Simulation summary

When interstitial O2 in amorphous In-Zn-O (In:Zn = 1:1) (charge -1, as a superoxide ion, with O bonded to In at 2.34 Å, In at 2.49 Å, and O bonded to In at 2.27 Å, Zn at 2.44 Å, Zn at 2.45 Å) is calculated with r2SCAN meta-GGA (remark: a learned potential made the glass), the r(O–O) is 1.338 Å, the ω_max of the defect (harmonic, host fixed) is 1080 cm^-1 and the mean QTAIM charge of those O atoms is -0.44 e. We ran r2SCAN meta-GGA on interstitial molecular O2 in amorphous InGaZnO4 quenched at 3 K/ps (charge -1, as a superoxide ion, with O bonded to Zn at 2.15 Å, and O bonded to Ga at 2.00 Å) (remark: a learned potential made the glass) and found that its r(O–O) is 1.342 Å, its ω_max of the defect (harmonic, host fixed) is 1092 cm^-1 and its mean QTAIM charge of those O atoms is -0.43 e. We ran r2SCAN meta-GGA on an interstitial O2 molecule in amorphous In-Zn oxide (In:Zn = 2:1) (charge -2, as a peroxide ion, with O bonded to Zn at 2.10 Å, In at 2.25 Å, and O bonded to In at 2.26 Å, In at 2.30 Å) (remark: a learned potential made the glass; in a larger cell the conduction band may take its electrons) and found that its r(O–O) is 1.498 Å, its ω_max of the defect (harmonic, host fixed) is 806 cm^-1 and its mean QTAIM charge of those O atoms is -0.69 e. When oxygen interstitial (O_i) in amorphous Ga-Zn oxide with Ga:Zn = 5:1 (charge 0, as a peroxide ion, with O bonded to Ga at 1.90 Å, and O bonded to Ga at 1.92 Å, Ga at 2.01 Å) is calculated with r2SCAN meta-GGA (remark: a learned potential made the glass), the r(O–O) is 1.481 Å, the ω_max of the defect (harmonic, host fixed) is 887 cm^-1 and the mean QTAIM charge of those O atoms is -0.71 e. We ran r2SCAN meta-GGA on interstitial O in amorphous In-Ga oxide (In:Ga = 1:1) (charge 0, as a peroxide ion, with O bonded to Ga at 1.93 Å, Ga at 1.94 Å, and O bonded to Ga at 1.98 Å, In at 2.15 Å) (remark: a learned potential made the glass) and found that its r(O–O) is 1.524 Å, its ω_max of the defect (harmonic, host fixed) is 814 cm^-1 and its mean QTAIM charge of those O atoms is -0.72 e. When interstitial O2 in amorphous Ga-Zn-O (Ga:Zn = 1:5) (charge 0, as a triplet O2 molecule, with O bonded to Zn at 2.29 Å, and O bonded to Zn at 2.44 Å) is calculated with r2SCAN meta-GGA (remark: a learned potential made the glass), the r(O–O) is 1.216 Å, the ω_max of the defect (harmonic, host fixed) is 1483 cm^-1 and the mean QTAIM charge of those O atoms is -0.09 e. When amorphous indium gallium zinc oxide (In:Ga:Zn = 4:2:3 in atomic ratio) with interstitial oxygen (charge 0, as a peroxide ion, with O bonded to Ga at 1.89 Å, Zn at 2.09 Å, and O bonded to Ga at 2.05 Å, Zn at 2.25 Å, In at 2.40 Å) is calculated with r2SCAN meta-GGA (remark: a learned potential made the glass), the r(O–O) is 1.474 Å, the ω_max of the defect (harmonic, host fixed) is 883 cm^-1 and the mean QTAIM charge of those O atoms is -0.70 e. When an interstitial O2 molecule in amorphous In-Ga-Zn oxide (In:Ga:Zn = 2:1:2) (charge 0, as a triplet O2 molecule, with O bonded to no metal, and O bonded to no metal) is calculated with r2SCAN meta-GGA (remark: a learned potential made the glass), the r(O–O) is 1.208 Å, the ω_max of the defect (harmonic, host fixed) is 1562 cm^-1 and the mean QTAIM charge of those O atoms is -0.04 e. We ran r2SCAN meta-GGA on oxygen interstitial (O_i) in amorphous In-Ga oxide with In:Ga = 1:5 (charge 0, as a peroxide ion, with O bonded to Ga at 1.88 Å, Ga at 1.96 Å, and O bonded to Ga at 1.87 Å) (remark: a learned potential made the glass) and found that its r(O–O) is 1.478 Å, its ω_max of the defect (harmonic, host fixed) is 888 cm^-1 and its mean QTAIM charge of those O atoms is -0.70 e.